DFT results

r2SCAN+rVV10 predicts that H at an interstitial site in orthorhombic MgAl2Sb2Te (space group Imm2) has a binding energy of one added H atom of -1.34 eV, a volume that one added H atom takes up of 0.6 Å³ and a change of the cell's net moment with one H atom added of 0.72 μB. r²SCAN predicts that H at an interstitial site in orthorhombic Ni3Rh2 (space group Immm) (remark: in a cell of 20 atoms) has a binding energy of one added H atom of -0.18 eV and a volume that one added H atom takes up of 2.0 Å³. r²SCAN gives H at an interstitial site in hexagonal LaNi4B (space group P6/mmm) a binding energy of one added H atom of 0.33 eV, a volume that one added H atom takes up of 2.7 Å³ and a change of the cell's net moment with one H atom added of 0.00 μB. r²SCAN gives H at an interstitial site in rhombohedral Ba8Pd15B (space group R3m) (remark: in a cell of 24 atoms) a binding energy of one added H atom of 0.67 eV and a volume that one added H atom takes up of -6.5 Å³. r²SCAN predicts that H at an interstitial site in cubic AuIn2 (space group Fm-3m) (remark: sensitive to the k-mesh) has a binding energy of one added H atom of -0.99 eV. r²SCAN predicts that H at an interstitial site in trigonal V3OsBe8 (space group P3m1) has a binding energy of one added H atom of -0.10 eV, a volume that one added H atom takes up of 2.3 Å³ and a change of the cell's net moment with one H atom added of 0.00 μB. r²SCAN gives H at an interstitial site in tetragonal CoNi12Ga2Sb (space group I4/mmm) a binding energy of one added H atom of 0.18 eV, a volume that one added H atom takes up of 1.6 Å³, a change of the cell's net moment with one H atom added of -1.15 μB and a net moment lost on adding one H atom of 1.15 μB. r²SCAN gives H at an interstitial site in trigonal Zn6Hf7N14 (space group P3) a binding energy of one added H atom of 2.36 eV, a volume that one added H atom takes up of -0.2 Å³ and a change of the cell's net moment with one H atom added of 0.00 μB. r²SCAN predicts that interstitial H in FeSi-type OsSi (space group P213) has a binding energy of one added H atom of -1.57 eV and a volume that one added H atom takes up of 3.7 Å³. r²SCAN gives H at an interstitial site in tetragonal Y5Ni2Sb (space group I4/mcm) (remark: in a cell of 16 atoms) a binding energy of one added H atom of 1.10 eV and a volume that one added H atom takes up of 0.8 Å³. r²SCAN predicts that H at an interstitial site in trigonal V2Mn (space group P-3m1) (remark: in a cell of 18 atoms) has a binding energy of one added H atom of 0.17 eV and a volume that one added H atom takes up of 5.7 Å³. r²SCAN predicts that H at an interstitial site in hexagonal TiReC2 (space group P63/mmc) (remark: in a cell of 24 atoms) has a binding energy of one added H atom of -2.12 eV and a volume that one added H atom takes up of 3.7 Å³.